[rev-vdW-DF2] monoclinic MnFeB8 (space group P2/m), +2.25% shear strain between [100] and [010]: density of states within about 0.2 eV of the Fermi energy = 0.198 states/eV per atom, spin polarisation in the vicinity of the Fermi level = -12.04 %, maximum spin magnetic moment on a single atom = 0.526 Bohr magnetons
[DFT (PBE)] trigonal SnCd3O4 (space group P3m1): density of states within about 0.2 eV of the Fermi energy = 0.153 states/eV per atom